1. the 180° domain wall on (11-20) in R3c LiNbO3, the Y wall, at -2% biaxial strain across the polar axis: r2SCAN+rVV10 domain wall thickness 2ξ from a hyperbolic tangent fit 2.5 Å